According to r²SCAN, LaNiIr (space group P-6m2) has a wavelength (dip in reflectance) of 550 nm and a reflectance (dip in reflectance) of 55 %.
At the r²SCAN level, LaSc2Mg (space group P4mm) shows a unscreened plasma energy of free electrons of 2.88 eV, a least unscreened plasma energy over polarisations of 1.67 eV, a lowest plasmon of 11.42 eV, a plasmonic quality −ε1/ε2 at 633 nm of 0.48, a sunlight absorbed by an opaque piece of 36 % and a daylight through a 10 nm film of 27 %.
At the r2SCAN+rVV10 level, CsEuVS4 (space group P2_1/m) shows an electrons per atom (filled shells, Cs 5p) of 6.0, a band centre from the valence band top (filled shells, Cs 5p) of -8.79 eV, an electrons per atom (filled shells, Eu 5d) of 1.5, an electrons per atom (filled shells, Eu 4f) of 6.8, a band centre from the valence band top (filled shells, Eu 4f) of -0.15 eV and an electrons per atom (filled shells, V 3d) of 3.7.
At the r²SCAN level, Cs2(AsF6)F2 (space group C2/m) shows a calculated least direct gap of 2.44 eV.
According to r²SCAN, Sr2PdIrO6 (space group C2/m) has an electrons per atom (filled shells, Pd 4d) of 8.5, a band centre from the valence band top (filled shells, Pd 4d) of -2.34 eV, an electrons per atom (filled shells, Ir 5d) of 6.1, a band centre from the valence band top (filled shells, Ir 5d) of -5.05 eV, an electrons per atom (filled shells, O 2p) of 5.0 and a band centre from the valence band top (filled shells, O 2p) of -3.25 eV.
At the r²SCAN level, Cu2AgAu9 (space group P4/mmm) shows a mean Bader charge (Cu) of 0.43 e, a mean Bader charge (Ag) of 0.29 e and a mean Bader charge (Au) of -0.13 e.
According to r2SCAN+U, Fr2FeF6 (space group I4/mmm) has a hole mass (in the ab plane) of 22 m_e.
At the r²SCAN level, Sr2PtGe2 (space group C2/m) shows a wavelength (dip in reflectance) of 720 nm and a reflectance (dip in reflectance) of 41 %.
According to r2SCAN+U+rVV10, CuZrI6 (space group C2) has a calculated least direct gap of 0.37 eV and a calculated band gap with spin-orbit coupling of 0.12 eV.
At the HSE level, LaAgO2 (space group P63/mmc) shows a calculated least direct gap of 4.30 eV and a calculated band gap with spin-orbit coupling of 4.16 eV.
At the r2SCAN+rVV10 level, Y5Au2Te2 (space group Cmce) shows a mean Bader basin volume (Y) of 17.1 Å³, a mean Bader basin volume (Au) of 35.8 Å³ and a mean Bader basin volume (Te) of 42.3 Å³.
According to r2SCAN+rVV10, Ba8Bi5F (space group I-4) has a mean electron mass of 0.29 m_e.